Calculated properties

With TPSS, we obtain for hexagonal InBN<sub>2</sub> (P-6m2) an average DOS within approximately ±0.2 eV of the Fermi level of 0.119 states/eV per atom. With DFT-LDA, we obtain for orthorhombic NiGe (Pnma) an average DOS within approximately ±0.2 eV of the Fermi level of 0.295 states/eV per atom. With TPSS, we obtain for orthorhombic AlB<sub>3</sub>As<sub>4</sub> (Imm2) (remark: doubtful) an average DOS within approximately ±0.2 eV of the Fermi level of 0.053 states/eV per atom. With r²SCAN, we obtain for rhombohedral Sn<sub>2</sub>PbSi (R3m) an average DOS within approximately ±0.2 eV of the Fermi level of 0.090 states/eV per atom.